Simulation summary

crystal & symmetry & system & theory & remark & result \\
\hline
AuAsTe & P-1 & (001) surface, film thickness 12.1 Å & HSE & - & electronic DOS in a window of about ±0.2 eV centered on the Fermi energy 0.326 states/eV per atom \\
MgLa2Co2 intermetallic & Immm & (010) surface, film thickness 5.7 Å & r2SCAN+rVV10 & - & electronic DOS in a window of about ±0.2 eV centered on the Fermi energy 0.738 states/eV per atom \\
NbCuAl intermetallic & I4mm & (110) surface, film thickness 16.2 Å & HSE & - & electronic DOS in a window of about ±0.2 eV centered on the Fermi energy 0.324 states/eV per atom \\
Cs2IrCl4Br2 & I4/mmm & - & r²SCAN & - & electronic DOS in a window of about ±0.2 eV centered on the Fermi energy 0.683 states/eV per atom; spin polarization near EF -94.43 %; max. atomic spin moment ms 0.565 μ_B \\
MgYAu2 intermetallic & P63/mmc & (10-10) surface, film thickness 12.0 Å & LDA & doubtful & electronic DOS in a window of about ±0.2 eV centered on the Fermi energy 0.569 states/eV per atom \\
Rh5CoAl4 intermetallic & - & (110)-cut slab, approximately 8 Å thick, with Ga on the outermost Al sites & GGA-PBEsol & - & electronic DOS in a window of about ±0.2 eV centered on the Fermi energy 0.712 states/eV per atom; spin polarization near EF -26.41 %; max. atomic spin moment ms 2.071 μ_B \\
Ca2YAu2AgIn3 & Amm2 & (010) surface, 20.3 Å film & r2SCAN+SOC & doubtful & electronic DOS in a window of about ±0.2 eV centered on the Fermi energy 0.516 states/eV per atom \\
HfAg4Zn5 intermetallic & P4/mmm & - & HSE & - & electronic DOS in a window of about ±0.2 eV centered on the Fermi energy 0.310 states/eV per atom \\